* pristine Rh(111), surface Rh atom (bonded to H and 9 Rh, and to C of the adsorbate; 0.3 Å above the adsorbate-free surface's top heavy atom) beside the adsorbed product of the step C5H5* → C5H4* + H* (earlier: Cp is adsorbed alone), adsorption density 1.01 nm⁻²: RPBE ΔSCF on r2SCAN+rVV10 geometries (remark: its lab check passed, but had no case like this; the product may have lower forms) core-level Rh 3d5/2 binding energy (from the Fermi level, calibrated to one measured line) 307.21 eV, core-level Rh 3d5/2 binding-energy shift (relative to the substrate's own line) -0.01 eV